First-principles data

## methylated amorphous SiO2 (a model of SiOCH), with 2.8 Si-CH3 and 1.4 OH per nm², reaction OctPO3H2 → C8H18O3P* + H* (by O-H scission, opening one of the surface's Si-O bonds; OctPO3H2 = octylphosphonic acid), 2.90 nm² cell
HSE06-D3(BJ)//r2SCAN+rVV10 results
remark: r2SCAN+rVV10 missed its lab check on barriers; one patch of a glass that a learned potential made; the slab may have a lower form
reaction barrier from the adsorbed state: 1.54 eV
ΔE_TS (vs. separated reactants): -0.07 eV

## Si(100)-(2×1):H with one H per dimer atom, reaction Si-H* + MoO2Br2 → Si-Br* + MoHO2Br, lateral cell area: 1.18 nm²
optB88-vdW//r2SCAN+rVV10 results
remark: r2SCAN+rVV10 missed its lab check on barriers
reaction barrier from the adsorbed state: 1.01 eV
ΔE_TS (vs. separated reactants): 0.45 eV